DFT results

We ran HSE06 on the vacancy–Si complex (V(N)–Si(B)) in c-boron nitride (charge +1, spin 1/2, about Cs symmetry, nucleus: B with 3 N at 1.52 to 1.55 Å, with the most spin, mean of 2 alike) and found that its CQ(¹¹B) is 0.83 MHz, its ηQ is 0.37, its net spin within the atom's Voronoi cell is 0.286 electrons, its spin-up minus spin-down s occupation in the atom's PAW sphere is 0.029 electrons and its site-projected net spin of p character (PAW sphere) is 0.151 electrons.